Simulation summary

w-GaN:Y with Y at 8.33% of cation sites, stress-free, one quasi-random Ga44Y4N48 cell, single domain by hybrid DFT (HSE06) (remark: not checked against measurements) => elastic stiffness C11 326 GPa, elastic stiffness C12 133 GPa, elastic stiffness C13 107 GPa, elastic stiffness C33 332 GPa, elastic stiffness C44 90 GPa
amorphous form of InGaZnO4, O atom (bonded to 2 In and 1 Ga; 2.60 Å from the defect) at an O vacancy (charge +2; the missing O was bonded to 3 In and 1 Zn; nearest metals In at 2.1 Å, Zn at 2.2 Å, In at 2.4 Å, In at 2.9 Å and Ga at 3.0 Å) by LAK on r2SCAN geometries (remark: such values missed their lab check; a learned potential made the glass) => ¹⁷O C_Q 5.78 MHz
monoclinic (P21/c) HfO2 with Y on 18.8% of the cation sites and compensating vacancies on 4.69% of the O sites, stress-free, one quasi-random Hf26Y6O61 cell by hybrid DFT (HSE06) (remark: not checked against measurements) => average high-frequency dielectric constant ε∞ 4.08
amorphous Si3N4 surface with 4.3 NH2 nm⁻² and 4.3 NH nm⁻², reaction [C5H9O2]* + Hf(NMe2)4 → NMe2* + [C5H9O2]Hf(NMe2)3 (Hf(NMe2)4 = tetrakis(dimethylamido)hafnium) at a full inhibitor layer of pivalic acid (bound by tBuCOOH + NH2* → C5H9O2* + NH3; 3.4 per nm²), 1.16 nm² cell by optB88-vdW//r2SCAN+rVV10 (remark: not checked against measurements; from a constrained structure, not a true saddle; its edge-sharing tetrahedra may be unusually reactive; one patch of a glass that a learned potential made; other bonds change too; the slab has a lower form) => ΔETS (vs. separated reactants) 4.88 eV, activation barrier from the adsorbed state 5.77 eV
Ge–Si bond cleavage in Ge(SiH3)(OH)2-SiH3 (a cluster model of SiGe) by HCl in aqueous solution, 3 further explicit waters, etchant at 1 mol/L, its parts already together, direct path with no adduct by LC-ωPBE-D3(BJ)/SMD//B3LYP-D4 (remark: this method missed its lab check; ωB97M-V's barriers for Ge and SiGe are far above those from measured etch rates) => effective activation Gibbs energy at 25 °C (maximum rise above the lowest preceding minimum, reactants and off-path minima included) 157.9 kJ mol⁻¹, log10 k (Eyring, per bond, k in s⁻¹, 25 °C, 1 M preassociated etchant) -14.9
the reaction SiI2OCH3* → CH3O* + SiI2* on Si-terminated TaSi2(10-12) by r2SCAN+rVV10//rev-vdW-DF2 (remark: not checked against measurements) => reaction energy with each species adsorbed separately -0.02 eV
tetragonal tantalum nickel phosphide Ta5Ni4P4 [I4/m], r2SCAN structure by LAK => ⟨vF⟩ 3.25 ×10⁵ m/s
strontium- and hafnium-codoped wurtzite GaN, with 25% and 25% of cation sites occupied, respectively, stress-free, one quasi-random Ga24Sr12Hf12N48 cell, single domain by r2SCAN+rVV10 (remark: this method missed its lab check; uncertain, as one strain is very soft) => piezoelectric tensor component d33 20.6 pm/V, piezoelectric tensor component d31 -7.1 pm/V, piezoelectric tensor component d15 -5.5 pm/V
amorphous indium gallium zinc oxide with an atomic ratio of In:Ga:Zn = 3:1:2, O atom (bonded to 3 In; to 4 In without the defect; 3.62 Å from the defect) at an O vacancy (charge 0; the missing O was bonded to 3 In; nearest metals In at 1.8 Å, In at 1.8 Å, In at 2.1 Å, Ga at 3.6 Å and Zn at 3.7 Å) by DFT (r2SCAN) (remark: such values missed their lab check; a learned potential made the glass) => ¹⁷O C_Q 3.06 MHz, η (EFG) 0.89
an adatom of Au on free-standing monolayer GeSe (puckered) by hybrid DFT (HSE06) (remark: such values missed their lab check) => (1+/0) level relative to the valence band maximum 0.75 eV, (1+/0) level's depth below the conduction band minimum 1.15 eV, defect level ε(+1/0) with respect to the vacuum level -4.36 eV, (0/1-) level relative to the valence band maximum 1.07 eV, (0/1-) level's depth below the conduction band minimum 0.84 eV, defect level ε(0/-1) with respect to the vacuum level -4.05 eV
the reaction CH2C(CH)O* → CHCO* + CH2* on Cu(111) by harmonic transition-state theory on rev-vdW-DF2 (remark: this method missed its lab check on barriers) => log10(kf/s⁻¹) at 200 °C 4.5, log10(kf/s⁻¹) at 300 °C 6.2, log10(kf/s⁻¹) at 400 °C 7.4, log10 kb (s⁻¹ per site, unit coverages) at 300 °C 7.7
a-TiO2 (4.1 OH/nm²), reaction O-H* + MoCl5 → O-MoCl4* + HCl at a full inhibitor layer of bis(dimethylamino)dimethylsilane (bound by SiMe2(NMe2)2 + H* → SiC4H12N* + C2H7N; 2.0 per nm²), 1.46 nm² cell by optB88-vdW//r2SCAN+rVV10 (remark: not checked against measurements; one patch of a glass that a learned potential made) => ΔETS (vs. separated reactants) -0.33 eV, change in transition-state energy on inhibition, inhibited minus uninhibited, most favourable site on each surface 0.57 eV, reaction energy with the products still adsorbed, referenced to the separated reactants -0.96 eV, ΔEr for non-interacting reactants going to non-interacting products -0.59 eV